DFT results

[PBEsol] TiNbMoZn in P4mm: lowest optical phonon at the zone centre (negative if imaginary) = 143.9 cm⁻¹, resistivity from phonons at 300 K (in the basal plane) = 36.55 μΩ cm, resistivity from phonons at 300 K (along c) = 41.01 μΩ cm, electron-phonon coupling constant λ = 0.647, electrons' mean free path at 300 K = 3.396 nm
[LDA] Sc₂TiSiC in P4/mmm: density of states within about 0.2 eV of the Fermi level = 0.671 states/eV per atom
[PBEsol] CdAl₂Te₄ in I422 (remark: without LO-TO splitting): highest zone-center phonon frequency = 332 cm-1
[BEEF-vdW] ZrHf₂S₂Se₄ in C2/m (remark: doubtful: it includes the strain energy of another functional's geometry): formation energy = -1.43 eV/atom
[r2SCAN] TiAlB₄ in P6/mmm, 2 + 2 superlattice: density = 3.852 g/cm³, mean distance to the nearest neighbour = 1.939 Å, lattice constant a = 3.001 Å, lattice constant c = 13.06 Å, mean distance from Ti to its 12 nearest neighbours = 2.388 Å, mean distance from Al to its 12 nearest neighbours = 2.373 Å
[rVV10] TiNBr (titanium nitride bromide) in R3̄m, -2% uniaxial strain along [11-20]: computed smallest direct gap = 1.105 eV
[r2SCAN] Sr₂YBiO₆ in C2/m: mean distance from the Y site to its 4 nearest neighbours = 2.224 Å
[PBEsol] PbMgS2 in R-3m: volume = 21.5 Å³/atom